We ran r²SCAN+rVV10 on the cubic MgPd(111)/hexagonal WSe2(0001) interface and found that its shortest film–substrate distance is 2.44 Å and its interface dipole is 0.18 eV. We ran r²SCAN+rVV10 with HSE06 band edges on trigonal BaMg2P2(0001) deposited on monoclinic ScAl3N4(010) [wurtzite (11-20)] and found that its valence band offset (BaMg2P2 relative to ScAl3N4) is 1.24 eV and its conduction band offset (BaMg2P2 relative to ScAl3N4) is -2.05 eV. When amorphous SiO2/largely crystalline HfO2 with a layer of In-La oxide containing 75% In and 25% La is calculated with r²SCAN with HSE06's opening (remark: a learned potential made the glass), the computed slab energy gap (E_c − E_v) is 4.089 eV. When the ZnSTe (Te fraction 0.8125)–MgSSe (Se fraction 0.9375) heterointerface, strained to InP (001) is calculated with HSE06 + spin-orbit coupling, the conduction band offset (MgS0.0625Se0.9375 relative to ZnS0.1875Te0.8125) is -0.072 eV, the valence band offset (ZnS0.1875Te0.8125 relative to MgS0.0625Se0.9375) is 1.747 eV, the computed band gap E_g of ZnS0.1875Te0.8125 is 1.869 eV and the computed band gap E_g of MgS0.0625Se0.9375 is 3.544 eV. We ran r²SCAN on CrP2 on Si(110) and found that its areal energy density of the interface is 1.29 J m⁻². When orthorhombic Ba2ZnAs2(010) deposited on tetragonal Ba3In2O6(001) is calculated with r²SCAN+rVV10 with HSE06 band edges, the valence band offset (Ba2ZnAs2 relative to Ba3In2O6) is 2.12 eV and the conduction band offset (Ba2ZnAs2 relative to Ba3In2O6) is 1.12 eV. We ran r²SCAN with HSE06 band edges on a-HfO2 with a Re3Ti overlayer (remark: a learned potential made the glass; doubtful) and found that its hole barrier height is 4.027 eV. When α-FeSi2 on Si(111), with segregated As is calculated with r²SCAN, the areal energy density of the interface is 1.32 J m⁻². We ran HSE on the Ge/Si(111) heterostructure with an interfacial Ge or Si atom replaced by Pb (1.95×10¹⁴ per cm²) and found that its ΔE_seg (bulk Si → interface) is -0.09 eV, its ΔE_seg (bulk Ge → interface) is -0.12 eV, its partitioning energy (bulk Ge minus bulk Si) is 0.04 eV and its band offset shift (Ge − Si) is -0.03 eV. We ran r²SCAN+rVV10 with HSE06 band edges on the cubic Ag(100)/tetragonal ZrO2(001) contact (remark: this method failed a lab check: a barrier's change between two metals on one substrate) and found that its electron barrier height is 0.99 eV and its hole barrier height is 4.70 eV. When the monoclinic BaBiO3(111)/tetragonal CuAlTe2(110) interface is calculated with r²SCAN+rVV10, the work of interfacial separation is 1.44 J m⁻², the shortest film–substrate distance is 1.71 Å and the interface dipole is -0.49 eV. We ran HSE06 + spin-orbit coupling on In0.4375Ga0.5625As/In0.25Al0.75As on InP(001) and found that its conduction band offset (In0.25Al0.75As relative to In0.4375Ga0.5625As) is 0.782 eV, its valence band offset (In0.4375Ga0.5625As relative to In0.25Al0.75As) is 0.344 eV, its computed band gap E_g of In0.4375Ga0.5625As is 0.627 eV and its computed band gap E_g of In0.25Al0.75As is 1.753 eV. When a RhSn/Si(110) Schottky junction is calculated with r²SCAN, the areal energy density of the interface is 0.18 J m⁻². We ran r²SCAN with HSE06 band edges on a RhPb2/4H-SiC(0001) Schottky junction (remark: this method failed its lab check) and found that its electron barrier height is 1.27 eV and its hole barrier height is 1.86 eV. When amorphous B0.9Sc0.1O1.29N0.14 on 4H-SiC is calculated with dielectric-dependent PBE0 (remark: a learned potential made the glass), the computed insulator bandgap E_g is 8.702 eV. We ran r²SCAN with HSE06 band edges on a PtBi/c-BN(110) Schottky junction (remark: this method failed its lab check) and found that its electron barrier height is 2.37 eV and its hole barrier height is 3.41 eV.